DFT results

C dangling bond (backed by three Si, a C adatom over a second-layer C) with N in place of the C near the interface of SiO2 on the polar faces of 4H-SiC, 0.4 Å into a-SiO2 from interface 1, SiO2/4H-SiC(0001) (Si face); DFT (r2SCAN) (remark: one site in one model; one charge is only metastable; includes a wider rearrangement of the stack; the same calculation in HSE06 missed its lab check); ε(-1/-2) − E_VBM, 4H-SiC: 2.82 eV